When Re on Ga's site in InGaZnO4 (P2/m) (Ga and Zn ordered in rows, charge +1, spin 3/2, about C1 symmetry) is calculated with HSE06, the net spin magnetization summed over all Ga sites is 0.04 electrons, the net spin magnetization summed over all In sites is 0.02 electrons, the net spin magnetization summed over all O sites is 0.69 electrons, the net spin magnetization summed over all Re sites is 2.21 electrons and the net spin magnetization summed over all Zn sites is 0.04 electrons.